Formula; Space group; System; measured; Theory; Result
As4Ba3Cu6Mg6P8Sr6; C2/m; -; -; HSE06; formation energy -0.98 eV per atom
As5Ba2Cu4Ru2; I4/mmm; (1 0 7) facet; -; r²SCAN; surface energy 0.79 J/m²
Ca3Si4B12; Cmmm; -; -; r²SCAN; "shear modulus 71 GPa; Young's modulus 176 GPa"
O9Pb3V2; P21/m; -; -; r²SCAN+U; formation energy -1.84 eV per atom
Cs2ZnZrSe4; Fddd; -; -; HSE06; computed band gap 3.45 eV
Bi2CaO5; Pbca; -; -; r²SCAN; formation energy -1.67 eV per atom
Co2Ni3ScSn5Zr4; C2; -; -; r²SCAN; formation energy -0.60 eV per atom
Li2Ti3Si3C; P63/mcm; -; -; r²SCAN; formation energy -0.56 eV per atom
AlO3Rh; R3c; (11-20) facet; -; r²SCAN; ionization potential 5.73 eV
CaO4Sc2; Pnma; -; -; r²SCAN; bulk modulus 158 GPa
pyrochlore Ir2O7Y2; -; -; -; r²SCAN; "shear modulus 94 GPa; Young's modulus 247 GPa"
TaSbO5; Cc; -; -; r²SCAN; "density 7.70 g/cm³; energy above competing phases -17 meV/atom; cohesive energy 5.76 eV/atom"
Ni4TiO6; Fddd; (103) surface; -; r²SCAN+U; surface energy 1.01 J/m²
NbO7PTi; P21; -; -; r²SCAN; bulk modulus 115 GPa
NaTaO3; R-3; -; NaTaO3 (orthorhombic perovskite, Pnma): band gap = 4.0 eV; r²SCAN; computed band gap 5.22 eV
C5Hf6; C2/m; spin polarization neglected; -; r²SCAN; computed band gap 0.00 eV
Hg5Cd5Te2S8; C2; -; -; r²SCAN+rVV10; "density 6.41 g/cm³; energy above competing phases 30 meV/atom; cohesive energy 2.47 eV/atom"
CuGaLi4Se4; P21/m; (1 0 1) facet; -; r²SCAN; surface energy 0.30 J/m²
NbRe4Ta2W2; I4/mmm; -; -; r²SCAN; volume 16.0 Å³ per atom
hexagonal PRuZr; -; -; -; r²SCAN; "shear modulus 95 GPa; Young's modulus 251 GPa"
Se4SnTe8Zn11; P1; -; -; r²SCAN+rVV10; bulk modulus 49 GPa
Ni2ZnAl; Fm-3m; (110) surface; -; the study of adsorption in HSE06 (starting from r²SCAN's structures); "adsorption energy of COOH by HSE06 -1.29 eV; adsorption energy of HCOO by HSE06 -1.62 eV; adsorption energy of COOH less that of HCOO by HSE06 0.33 eV"
Mg3Ga6Al4Sn3P16; P-43n; -; -; r²SCAN; bulk modulus 78 GPa
CuGa2Li4S8Sb; Pc; -; -; r²SCAN+rVV10; bulk modulus 48 GPa